{"formula": "Mo6SnAs", "sg": "Pm-3", "xc": "PET-OMAD-S (machine-learned potential)", "bulk modulus B0 [GPa]": 230}
{"formula": "YSc2N3", "sg": "Immm", "xc": "GGA-PBEsol", "bulk modulus B0 [GPa]": 194}